Calculated properties

Formula & Symmetry & Case & Functional & Remark & Result & experiment \\
\hline
LiCaSn & P-6m2, #187 & (11-20) surface, 9.7 Å thin film & r²SCAN & - & mean nearest-neighbor separation 2.910 Å; film thickness (nucleus to nucleus) 8.004 Å; minimum interatomic distance 2.731 Å & - \\
Ti2Pd2Ag & P4/mbm, #127 & (100) surface, 14.8 Å thin film & r²SCAN & - & electronic DOS in a window of about ±0.2 eV centered on the Fermi energy 1.035 states/eV per atom & - \\
RhSn2 & I4/mcm, #140 & arsenic atom occupying a tin lattice site (As_Sn), 25% As substitution & GGA-PBEsol & - & electronic DOS in a window of about ±0.4 eV centered on the Fermi energy 0.444 states/eV per atom & - \\
VMnGa & I4mm, #107 & - & r²SCAN & - & elastic constant C13 141.0 GPa; elastic constant C33 278.9 GPa; elastic constant C44 106.7 GPa; VRH Poisson's ratio 0.284; polycrystalline longitudinal sound velocity 6.529 km s⁻¹; transverse wave speed cT in a polycrystalline solid 3.587 km s⁻¹ & - \\
La2RhNiB2N2 & P-4m2, #115 & - & GGA-PBEsol & - & electronic DOS in a window of about ±0.4 eV centered on the Fermi energy 0.287 states/eV per atom & - \\
SrAgVTe3 & P21/m, #11 & (010) surface, 8.4 Å thin film & GGA-PBEsol & - & mean nearest-neighbor separation 2.738 Å; film thickness (nucleus to nucleus) 7.492 Å; minimum interatomic distance 2.539 Å & - \\
AgGa2AsSe2 & I-4m2, #119 & zinc atom occupying a gallium lattice site (Zn_Ga), 1/10 substitution & GGA-PBEsol & - & calculated energy gap between occupied and unoccupied states 0.000 eV & - \\
Ag4CuIn & P4/mmm & - & GGA-PBEsol & - & electronic DOS in a window of about ±0.2 eV centered on the Fermi energy 0.285 states/eV per atom; G_VRH 21.88 GPa; Young's modulus (Voigt–Reuss–Hill average) 61.45 GPa; elastic constant C11 125.9 GPa; elastic constant C12 90.18 GPa; elastic constant C13 103.3 GPa & - \\
Co2Pt & Pnma, #62 & (100) surface, 5.1 Å thin film & GGA-PBEsol & - & electronic DOS in a window of about ±0.2 eV centered on the Fermi energy 1.076 states/eV per atom; spin polarization P close to the Fermi level -58.78 %; max. atomic spin moment ms 1.985 μB & - \\
Ca3MoO6 & R-3 & Ta substituting for Mo (site 2 of 2), 1 in 4 & HSE & - & calculated largest energy gap near the Fermi level 3.433 eV; calculated energy gap between occupied and unoccupied states 0.693 eV; net spin magnetisation per cell 1 μB; max. atomic spin moment ms 0.166 μB & - \\
Mo4SSe4Te3 & Cm, #8 & neutral molybdenum-on-tellurium antisite defect (Mo_Te) (site 1 of 3), 24-atom cell, chemical potentials of the pure elements & DFT-LDA & doubtful: it includes the strain energy of another functional's geometry & formation energy 4.50 eV & - \\
BaCo2Si2 & I4/mmm & (100) surface, 7.8 Å film & GGA-PBEsol & - & electronic DOS in a window of about ±0.2 eV centered on the Fermi energy 0.994 states/eV per atom & - \\
Pb3Cd4S5Se2 & P1 & Al substituting for Pb (site 3 of 3), 1 in 6 & PET-MAD-S 1.6 (machine-learned potential) & - & energy of substitution -0.66 eV & - \\
PoSe3 & Im-3m & In substituting for Po, 1 in 16 & PET-MAD-S 1.6 (machine-learned potential) & - & energy of substitution -2.10 eV & - \\
ordered Zn0.5Hg0.5Te & Cm, #8 & - & GGA-PBEsol & - & volume per atom 31.3 A^3/atom & - \\
Heusler LiNi2Ge & - & neutral nickel-on-germanium antisite defect (Ni_Ge), periodic cell with 32 atoms & r²SCAN & - & electronic DOS in a window of about ±0.4 eV centered on the Fermi energy 0.642 states/eV per atom & - \\
B2PAs & Cm, #8 & neutral missing arsenic atom (v_As), +1.2% biaxial strain in the (10-10) plane (cubic {211}), 36-atom supercell & GGA-PBEsol & - & net spin magnetisation per cell 0.990 μB; max. atomic spin moment ms 0.089 μB & - \\
B2Al3N5 & Imm2, #44 & - & r²SCAN & doubtful & directionally averaged hole effective mass (harmonic mean) 0.801 m0 & - \\
Al4Sb3P & Imma & - & HSE & - & formation enthalpy -0.28 eV atom⁻¹ & - \\
γ′-GaSe & - & - & r2SCAN+D3(BJ) & - & lattice parameter a 3.765 Å; cell parameter along the c axis 24.05 Å; D_calc 5.018 g/cm³; mean nearest-neighbor separation 2.441 Å; mean nearest-neighbour (NN) distance of gallium for a coordination number of 4 2.450 Å & GaSe (hexagonal): density 5.03 g/cm³ (300 K) \\
Ge2As2Te5 & P-3m1 & Bi substituting for As, 1 in 8 & vdW-DF-C09 & doubtful: it includes the strain energy of another functional's geometry & energy of substitution -0.36 eV & - \\
Cd3SnSe4 & I-42m, #121 & gallium atom occupying a tin lattice site (Ga_Sn), 1/4 substitution & GGA-PBEsol & - & calculated energy gap between occupied and unoccupied states 0.000 eV & - \\
AlB2N3 & Pm, #6 & sulfur atom occupying a nitrogen lattice site (S_N) (site 4 of 6), 1/36 substitution & rev-vdW-DF2 & doubtful: it includes the strain energy of another functional's geometry & energy of substitution 4.29 eV & - \\
Sr2TaNbO6 & P4/mmm, #123 & neutral missing tantalum atom (v_Ta), 40-atom cell, chemical potentials of the pure elements & GGA-PBEsol & doubtful & formation energy 1.81 eV & - \\